Computed values

We ran r²SCAN+rVV10 on ScF₃(100) [Pm-3m] with an Ag(100) [Fm-3m] overlayer and found that its shortest interfacial contact distance is 2.62 Å and its interface dipole Δ is -0.339 eV.